Simulation summary

With MS0, we obtain for the (001) surface of Y2C (space group Fd-3m) (10.2 Å film) (remark: doubtful: it includes the strain energy of another functional's geometry) a surface formation energy of 0.88 J m⁻².
With r2SCAN+rVV10, we obtain for the (110) surface of Y5Ir4Ni (space group P4/mmm) (4.7 Å film) a surface formation energy of 1.44 J m⁻².
With GGA-PBEsol, we obtain for the (11-20) facet of TiAgIn (space group P6_3/mmc) (film 4.6 angstroms in thickness) a surface formation energy of 1.11 J m⁻².
Calculations on the (100) surface of TiNb2Ge2 (space group P4/mbm) (13.5 Å film) with PET-MAD-S 1.6 (machine-learned potential) yield a surface formation energy of 2.42 J m⁻².